DFT results

monoclinic ZrO2 (P21/c), Cl on O's site next to F on O's site, charge +2, on the O site with 3 Zr at 2.05 to 2.16 Å, atom: Cl with 5 Zr at 2.44 to 3.29 Å, 8 O at 2.64 to 3.03 Å and 1 F at 2.71 Å, part of the defect
functional: HSE06 ΔSCF on r2SCAN geometries
remark: such values missed their lab check, which had only other elements
Cl 2p binding energy minus that of chlorine substituting for oxygen in charge state +1: 0.20 eV

α-Al2O3 (R-3c, no. 167), Cl_O-Si_Al complex, charge 0, atom: Cl with 3 Al at 2.12 to 2.21 Å and 5 O at 2.64 to 2.70 Å, part of the defect
functional: r2SCAN ΔSCF
remark: such values missed their lab check, which had only other elements
Cl 2p binding energy minus that of chlorine substituting for oxygen in charge state +1: -1.20 eV
Cl 2p BE shift due to initial-state effects, relative to the Cl-on-O defect at q = +1: -1.23 eV
Cl 2p XPS shift due to final-state effects (referenced to chlorine substituting for oxygen in the +1 charge state): 0.03 eV